First-principles data

Crystal; Case; Functional; Remark; Energy of reactive adsorption from the gas phase, negative for exothermic adsorption [eV]
GaMe3 adsorbed on Si(100)-(2×1), with one H on each dimer atom; coverage 0.85 per nm², reacted: split into GaC2H6 (on Si) and CH3 (on Si), 1 Ga-C bond opened; r2SCAN+rVV10; "not checked against measurements; other products may be lower"; -0.64
WF6 on an a-SiO2 surface with an OH density of 4.1 nm⁻²; coverage 0.69 per nm², reacted: split into WF5 (on O) and F (on Si), 1 W-F bond opened; RPBE-D3//r2SCAN+rVV10; "the same calculation in r2SCAN+rVV10 missed its lab check; one small patch, and a learned potential made the glass; the surface is metastable, as it has a lower form; other products may be lower"; -1.52